Calculated properties

deposition of rhodium on Rh(100) by thermal ALD cycles of Rh(CF3COCHCOCF3)(CO)$_{2}$/N$_{2}$H$_{4}$, doses: 10 Pa for 2 s then 100 Pa for 10 s, with 5 s purges, hfac: hexafluoroacetylacetonate by a mean-field microkinetic model on optB88-vdW//rev-vdW-DF2 (worse than guessing on published processes) (remark: this model missed its lab check; the model has no sink for the precursor's carbon, so any that stays limits growth; no growth of Rh, with solid C favoured; that may be false, as this functional puts deposition too far uphill) => net per-cycle Rh growth at 100 °C 0.017 atoms/nm², net per-cycle Rh growth at 200 °C 0.00 atoms/nm², net per-cycle Rh growth at 300 °C 0.010 atoms/nm²